Simulation summary

Within r²SCAN, Ca3AuGa3Sn2 [P-62m] is found to have a reflectance trough wavelength of 420 nm and a reflectivity at the dip of 54 %. Within r²SCAN, SrTiGe3 [P6_3/mmc] is found to have a reflectance trough wavelength of 610 nm and a reflectivity at the dip of 46 %.